Simulation summary

At the DLPNO-CCSD(T)/CBS//B3LYP-D4 plus ωB97M-V/SMD solvation with no outer waters and a literature proton hydration energy level, the protolysis of C3H6NO3⁻ in water (C3H6NO3⁻ ⇌ C3H5NO3²⁻ + H⁺) (ligand, in any protonation state: L-serinate) (remark: the same calculation in ωB97M-V/SMD missed its lab check; the method's mean absolute error on like measurements is 3.2 log units) shows a pKa at 25 °C of 26.2.
At the PBE0-D3(BJ)/SMD//B3LYP-D4 with 12 explicit outer waters level, H⁺ release from aqueous [Cd(NO3)(H2O)5]⁺ to form dissolved [Cd(NO3)(OH)(H2O)4] (ligand, in any protonation state: nitrate) (remark: the same calculation in ωB97M-V/SMD missed its lab check; the method's mean absolute error on like measurements is 2.2 log units; a species may have a lower form) shows a pKa at 25 °C of 8.0.